According to r2SCAN on r2SCAN+rVV10 geometries, a surface Al atom (bonded to F and 3 O; 1.6 Å below the adsorbate-free surface's top heavy atom) beside intact adsorbed ClF3 on amorphous Al<sub>2</sub>O<sub>3</sub> surface at a coverage of 7.2 F atoms per nm² (at a coverage of 0.90/nm²) (remark: one small patch, and a learned potential made the glass; the surface is metastable, as it has a lower form; partly dissociated, with a bond stretched by over 18%; a bond of the surface opens) has a Bader effective charge of aluminum in the ground state of 2.49 e and a Bader charge on core-ionised Al, counting the hole's positive charge of 2.96 e.
At the r2SCAN on r2SCAN+rVV10 geometries level, a surface Al atom (bonded to 9 Al; level with the surface's top heavy atom; one of 16 alike) of bare Al(111) shows a Bader effective charge of aluminum in the ground state of 0.01 e and a Bader charge on core-ionised Al, counting the hole's positive charge of -1.36 e.
According to r²SCAN, interstitial Al in wurtzite AlN (P63mc) (charge -1) has a net Bader charge of one aluminum atom located 2.8 Å from the centre of the defect of 2.38 e, a N Bader charge averaged over 2 atoms located 2.9 Å from the center of the defect of -2.40 e, a N Bader charge averaged over 2 atoms located 3.2 Å from the center of the defect of -2.40 e, an Al Bader charge averaged over 2 atoms located 3.3 Å from the center of the defect of 2.40 e, a net Bader charge of one nitrogen atom located 3.4 Å from the centre of the defect of -2.43 e and a net Bader charge of one nitrogen atom located 3.5 Å from the centre of the defect of -2.41 e.
At the r2SCAN on r2SCAN+rVV10 geometries level, a surface Al atom (bonded to 6 Ru and 4 Al, and to Al of the adsorbate; 0.1 Å below the adsorbate-free surface's top heavy atom) beside intact adsorbed AlMe2Cl on RuAl(110) (clean surface) (at a coverage of 1.00/nm²) (remark: at best metastable, as a reacted form is lower) shows a Bader effective charge of aluminum in the ground state of 1.77 e and a Bader charge on core-ionised Al, counting the hole's positive charge of 0.16 e.
At the r²SCAN level, vacancy-mediated aluminum diffusion in Mo<sub>2</sub>C (Pbcn) (on the Mo site, paired with a V_Mo, axes a < c < b) shows a Bader charge of Al in the lowest-energy configuration of 2.08 e, a μ(Al) in the lowest-energy state of 0.0 μB, a relaxation volume Ω<sub>rel</sub> of the lowest-energy state of -5.5 Å^3 and a shortest Al-C distance in the lowest-energy state of 2.05 Å.
According to r2SCAN on r2SCAN+rVV10 geometries, an Al atom (bonded to 2 C and Cl, and to O of the surface) of intact adsorbed AlMe2Cl on TiN(111), with a full layer of O in the places of the next N, and H on one O in three (coverage 1.08 per nm²) (remark: an idealized termination) has a Bader effective charge of aluminum in the ground state of 2.35 e, a Bader charge on core-ionised Al, counting the hole's positive charge of 2.50 e and an increase in the adsorbate's Bader electron population with the core hole (an overestimate of the charge transfer) of 0.31.
According to r²SCAN, hydrogen in an interstitial position complexed with aluminum at the titanium position in anatase TiO<sub>2</sub> (charge 0, atom: Al with 6 O at 1.85 to 1.96 Å, part of the defect) has a ground-state partial charge on aluminum from Bader analysis of 2.52 e.
At the r²SCAN level, one extra Al atom in a BPSG network with three B and two P to every 14 Si (q = +1 e, averaged over the simulation cells) (remark: the glass is a bond-switching model) shows a Bader atomic charge of Al at the TS of the hop of 1.39 e, a N↑ − N↓ at the saddle point of migration of 0 μB, a nearest-neighbor distance of Al at the transition state of migration of 1.94 Å and a deformation energy of the glass at the diffusion transition state of 1.98 eV.
According to r²SCAN, Al interstitial in a-Na<sub>2</sub>Si<sub>2</sub>O<sub>5</sub> (q = 0, ensemble mean over amorphous models, lowest-energy site in each) (remark: a learned potential made the glass; charge or spin leaves the guest in some cells) has a q<sub>Bader</sub>(Al) of 2.59 e and a net spin magnetization of 1 μB.
At the r²SCAN level, an extra Al atom in amorphous GeO2 (charge +3, mean over cells' lowest sites) (remark: a learned potential made the glass) shows a q<sub>Bader</sub>(Al) of 2.59 e and a net spin magnetization of 0 μB.
According to r²SCAN, an added aluminum atom in amorphous SiO<sub>2</sub> with OH/Si = 1/6 (q = +1 e, averaged over the simulation cells) (remark: the glass is a bond-switching model) has a Q<sub>Bader</sub>(Al) at the initial minimum of the migration path of 2.54 e, a total magnetisation at the starting point of the migration path of 0 μB, a nearest-neighbor distance of Al in the initial state of migration of 1.60 Å and an initial-state strain energy of the glass matrix for migration of 7.22 eV.
According to r²SCAN, vacancy-mediated aluminum diffusion in MoSi<sub>2</sub> (I4/mmm) (on the Si sublattice, in a pair with one Si vacancy) has a Bader charge on Al at the saddle point of 1.93 e, a magnetic moment of Al at the transition state of 0.0 μB, a transition-state relaxation volume of 1.5 Å^3, a d<sub>min</sub>(Al-Si) at the TS of 2.57 Å and a d<sub>min</sub>(Al-Mo) at the TS of 2.65 Å.